With PBE, we obtain for a Mg_Na center in cubic sodium manganese chloride Na6MnCl8 in Fm-3m, No. 225 (Mg doping level: 8.33%) a lattice constant a of 11.25 Å, a mean distance from the doped site to its 6 nearest neighbours of 2.579 Å and a change in volume per atom of -1.960 %.
With PBE, we obtain for the tetragonal Ti2CN (110) surface in P4/mmm, No. 123 (8.6 Å thick film) a surface energy of 1.37 J/m².